DFT results

| Compound | Space group | Case | Theory | Result |
|---|---|---|---|---|
| orthorhombic La₃InS₆ | P2₁2₁2 | - | r²SCAN | net magnetic moment μ 0.0 Bohr magnetons per atom |
| cubic Ag₃Sn₅P₆(100) surface | I4̄3m | - | r²SCAN | γ_surf 0.8 J/m² |
| tetragonal Cs₂BaZn₄Ga₄Sb₈O₃₂ | P4̄ | - | r²SCAN | mean atomic volume 13 Å3/atom |
| orthorhombic ZnMoO₄ (zinc molybdate) | Cmcm | - | r²SCAN | average surface energy of the equilibrium crystal shape 0.42 J/m²; fractional area of the dominant set of symmetry-equivalent faces on the Wulff polyhedron 50 %; flatness of the minimum-surface-energy crystal shape 1.44; particle elongation (Gibbs–Wulff construction) 1.35; equilibrium crystal shape (ECS) sphericity Ψ 0.86; formation energy of a 5 nm nanoparticle -1.920 eV per atom |
| monoclinic SrMgB₂O₅ | P2₁/c | - | r²SCAN | ΔE_f -3.0 eV per atom |
| trigonal HgW₂Se₂S₂ | P3̄m1 | - | r²SCAN | G 23 GPa; elastic modulus 58 GPa |
| cubic Cu₂MoO₄ | I4̄3d | - | r²SCAN+U | net magnetic moment μ 0.0 Bohr magnetons per atom |
| TlInCl2 | P4mm | - | r²SCAN+rVV10 | G 9 GPa; elastic modulus 23 GPa |
| cubic ordered Cd₀.₅Zn₀.₅In₂Se₂S₂ | F4̄3m | - | r²SCAN | mean atomic volume 24 Å3/atom |
| cubic Zr2C | Fd-3m | no spin | r²SCAN | G 72.3 GPa; elastic modulus 184 GPa |
| Chevrel-phase MgMo₃Se₄ | P1̄ | Se vacancy | r²SCAN, against HSE06's band edges | acceptor CTL w.r.t. VBM 1.24 eV; ionisation energy of the defect's deepest level with respect to the closer band edge 0.68 eV |
| triclinic CuHgBe₂InTe₅ | P1 | - | r²SCAN | net magnetic moment μ 0.0 Bohr magnetons per atom |